Computed values

[PBEsol] BeCu2GeSe4 (I-42m): elastic constant C33 = 105.5 GPa, elastic constant C44 = 44.61 GPa, Poisson's ratio (Hill average) = 0.306, longitudinal speed of sound in a polycrystal = 4.608 km/s, transverse speed of sound in a polycrystal = 2.434 km/s, elastic Debye temperature = 298.7 K
[LDA] antiperovskite Ti3InC (Pm-3m): volume = 14.4 Å³/atom
[vdW-DF-cx] FrKI2 (R-3m), +1.5% biaxial strain in the (0001) plane: volume = 51.8 Å³/atom
[PET-MAD-S 1.6 (machine-learned potential)] Ag2SnF6 (P-31m) (remark: doubtful: the cell is unstable against strain in DFT): elastic constant C11 = 60.32 GPa, elastic constant C12 = 54.01 GPa, elastic constant C13 = 65.30 GPa, elastic constant C33 = 87.72 GPa, elastic constant C44 = 6.51 GPa